Simulation summary

compound, space group, theory, result
tetragonal Ba₃Hf₂O₇, I4/mmm, DD-RSH-CAM with spin-orbit coupling, calculated bandgap 6.41 eV
monoclinic As₂P₃Se₉, P2₁/c, r²SCAN+rVV10, bulk elastic modulus 23 GPa